According to r2SCAN molecular dynamics, one impact of a neutral 50 eV Ar atom on β-Si3N4(0001) with 6.0 NH2 and 6.0 NH per nm², after 6.0 exchanges per nm² of NH2 for Cl (incident along the normal, on a line that passes 0.08 Å from H 0.7 Å above the top and 0.49 Å from N 0.1 Å below the top, slab at 0 K) (remark: not checked against measurements; one trajectory, not a mean) has a KE of reflected Ar of 4.40 eV, an E_f/Ei of the scattered Ar of 8.8 %, a kinetic energy of the H ejected from the front of 4.34 eV, an exit angle of the H ejected from the front (from the normal) of 8 degrees, a polar exit angle θf of scattered Ar, measured from the normal of 6 deg and a scattering angle of reflected Ar relative to the incident direction of 174 deg.
At the r2SCAN molecular dynamics level, one impact of a neutral 75 eV Ar atom on fluorinated monoclinic HfO2(-111) surface with 18.3 F atoms per nm² (incident along the surface normal, aim point 0.1 Å from the topmost Hf, trajectory 0.54 Å from F (1.8 Å above the top) and 0.10 Å from a top Hf, T = 0 K) (remark: not checked against measurements; one trajectory, not a mean) shows a KE of reflected Ar of 17.08 eV, an E_f/Ei of the scattered Ar of 22.8 %, a kinetic energy of the F ejected from the front of 12.35 eV, an exit angle of the F ejected from the front (from the normal) of 51 degrees, a polar exit angle θf of scattered Ar, measured from the normal of 58 deg and a scattering angle of reflected Ar relative to the incident direction of 122 deg.
At the r2SCAN molecular dynamics level, one impact of a neutral 75 eV Ar atom on bare W(110) (incident along the normal, aimed at a point 0.1 Å from the middle of the widest gap between the top atoms, on a line that passes 1.57 Å from W at the top and 1.73 Å from W at the top, slab at 0 K) (remark: one trajectory, not a mean) shows a KE of reflected Ar of 4.51 eV, an E_f/Ei of the scattered Ar of 6.0 %, a polar exit angle θf of scattered Ar, measured from the normal of 18 deg and a scattering angle of reflected Ar relative to the incident direction of 162 deg.
At the PBEsol molecular dynamics level, one impact of a neutral 50 eV Ar atom on Cl/Si(100)-(2×1) (two Cl per dimer, one on each atom) (incident at 55° from the normal, on a line that passes 0.91 Å from Cl 1.9 Å above the top and 1.65 Å from Si 1.2 Å below the top, slab at 0 K) (remark: not checked against measurements; one trajectory, not a mean) shows a KE of reflected Ar of 5.34 eV and an E_f/Ei of the scattered Ar of 10.7 %.